[r2SCAN+rVV10] CaAuBi2 [I4/mmm]: electronic density of states N(EF) with SO coupling = 0.33 per eV per atom
[DFT-r2SCAN] MgPd6Au5 [Cmmm]: electronic density of states N(EF) with SO coupling = 0.30 per eV per atom
[DFT-r2SCAN] Sr3Ni4Ir2As6 [Immm]: electronic density of states N(EF) with SO coupling = 0.50 per eV per atom
[DFT-r2SCAN] PdPt2B2 [Cc]: electronic density of states N(EF) with SO coupling = 0.14 per eV per atom
[DFT-r2SCAN] PtAu8 [I4/mmm]: electronic density of states N(EF) with SO coupling = 0.28 per eV per atom
[DFT-r2SCAN] D022 TaNi3 [I4/mmm]: electronic density of states N(EF) with SO coupling = 0.37 per eV per atom, cohesive energy with SOC = 5.65 eV/atom
[DFT-r2SCAN] TiRuRhSb [I-4m2]: electronic density of states N(EF) with SO coupling = 0.19 per eV per atom
[DFT-r2SCAN] YMg3Pt2 [Pmc21]: electronic density of states N(EF) with SO coupling = 0.42 per eV per atom, cohesive energy with SOC = 4.10 eV/atom
[DFT-r2SCAN] Sr3Pd6PtB2 [R-3m]: electronic density of states N(EF) with SO coupling = 0.19 per eV per atom
[DFT-r2SCAN] Ba2Pt2InSn3 [Cm]: electronic density of states N(EF) with SO coupling = 0.38 per eV per atom
[DFT-r2SCAN] LaAu3Al3 [Pmmn]: electronic density of states N(EF) with SO coupling = 0.41 per eV per atom
[DFT-r2SCAN] Ba3Au [P4/mmm]: electronic density of states N(EF) with SO coupling = 0.75 per eV per atom